DFT results

crystal & system & method & remark & segregation energy from the sixth atomic layer to the second atomic layer (a fourfold site) (negative if favourable) [eV] \\
\hline
adsorbate-free GaAs(111)A in its (2×2) phase & neutral O atom on As's site, slab model with a 1.66 nm² lateral cell & rev-vdW-DF2//r2SCAN+rVV10 & r2SCAN+rVV10 missed its lab check; includes a rearrangement of the surface; its electronic state is in doubt & -0.13 \\